DFT results

Sr3ZrAl2O9 (P-3m1), V(Al)×, pure-element reservoirs, 45-atom supercell / PBEsol / E_f: 13.59 eV
MnPt2Se6 (C2/m) / LDA / maximum local spin moment: 2.856 Bohr magnetons
Rb2ZnTe2 (Ibam) / HSE06 / cell length a: 7.598 Å / b-axis lattice constant: 14.65 Å / lattice parameter c: 7.102 Å
CdHg3ZnSe5 (010) (Imm2), 8.5 Å thick layer / r2SCAN / γ_surf: 0.24 J/m²
Zn4S2SeTe (I-4), Li(i)×, pure-element reservoirs, 32-atom supercell / PBEsol / E_f: 0.67 eV
Ca5Ag2Cd (Fmmm), Mg substituting for Ag, 1 in 8 / PBEsol / substitution energy E_sub: 0.86 eV
Ni2Se3 (0001) (R-3c), 5.2 Å thick layer / PBEsol+DMFT / maximum PM-phase persistent d-shell moment: 0.371 Bohr magnetons / largest instantaneous d-electron local moment: 1.117 Bohr magnetons / ratio of the quasiparticle effective mass to the band mass: 1.465
In5GaTeSe5 (Cm), sheet, 1 layer / PBEsol+D3(BJ) / calculated minimum direct band gap: 1.310 eV